DFT results

RaSr2Hg6As6 (space group P-31m), at the lattice parameters of RaSr2Cd6As6
functional: SCAN
density of states within about 0.4 eV of the Fermi energy: 0.086 states/eV per atom

TaWCo4 (space group P-3m1)
functional: HSE
density of states within about 0.4 eV of the Fermi energy: 0.764 states/eV per atom

AgCuSnTe3 (space group P21/m), +1.6% strain along [100], no Poisson relaxation
functional: GGA-PBEsol
density of states within about 0.4 eV of the Fermi energy: 0.447 states/eV per atom
elastic strain energy: 1.292 meV per atom
uniaxial normal stress (compression negative): 1.118 GPa

VTi2Si3C6 (space group P3m1), [11-20] axis strained uniaxially by +1%
functional: r²SCAN
density of states within about 0.4 eV of the Fermi energy: 0.279 states/eV per atom
elastic strain energy: 1.077 meV per atom
uniaxial normal stress (compression negative): 3.090 GPa